| Formula | Space group | Theory | Reflectivity for light of wavelength 450 nm [%] | Reflectivity for light of wavelength 550 nm [%] | Reflectivity for light of wavelength 633 nm [%] | Reflectivity for light of wavelength 650 nm [%] |
|---|---|---|---|---|---|---|
| Mg<sub>5</sub>AuIn<sub>4</sub> | P4/mmm, no. 123 | DFT (r2SCAN) | 79 | 83 | 85 | 85 |